First-principles data

optB86b-vdW predicts that TiCu7 in Fm-3m has a magnetic moment per atom of 0.08 Bohr magnetons per atom.
HSE gives FeRh2In in P4/mmm (-3% uniaxial strain along [100]) a magnetic moment per atom of 1.28 Bohr magnetons per atom.
GGA-PBEsol predicts that InCoTi2 in F-43m, no. 216 has a magnetic moment per atom of 0.50 Bohr magnetons per atom.
OFR2 gives NiCoRuW in Pmmm, no. 47 (+3% biaxial strain in the (001) plane, other dimensions held) a magnetic moment per atom of 0.23 Bohr magnetons per atom.
M06-SX gives Ni2PtFeN in P4/mmm, no. 123 (remark: not the ground state) a magnetic moment per atom of 0.00 Bohr magnetons per atom.
PBEsol+SOC gives VYOSe2 in C2/m, no. 12 a magnetic moment per atom of 0.40 Bohr magnetons per atom.
PBEsol+SOC gives Ce3InN in Pm-3m a magnetic moment per atom of 0.36 Bohr magnetons per atom.
DD-RSH-CAM predicts that GaCdCrF6 in P312, no. 149 has a magnetic moment per atom of 0.33 Bohr magnetons per atom.
HSE12 predicts that V3Ba2O9 in P21, no. 4 (+1% biaxial strain in the (001) plane, other dimensions held) has a magnetic moment per atom of 0.07 Bohr magnetons per atom.
r²SCAN gives MoBaF6 in R-3m, no. 166 a magnetic moment per atom of 0.25 Bohr magnetons per atom.
HSE12s predicts that TiMoZrTe6 in R3, no. 146 has a magnetic moment per atom of 0.27 Bohr magnetons per atom.
LDA gives MnInCaF6 in P312, no. 149 a magnetic moment per atom of 0.44 Bohr magnetons per atom.
r²SCAN predicts that AgTi in Pmma, no. 51 has a magnetic moment per atom of 0.65 Bohr magnetons per atom.
vdW-DF2 gives Zr3FeRh2 in P4/mmm a magnetic moment per atom of 0.13 Bohr magnetons per atom.
r²SCAN predicts that CuFr2F5 in P4/mmm, no. 123 has a magnetic moment per atom of 0.23 Bohr magnetons per atom.
r²SCAN predicts that SnMnN2 in I-42d, no. 122 (on the lattice of ZnSnN2) has a magnetic moment per atom of 1.25 Bohr magnetons per atom.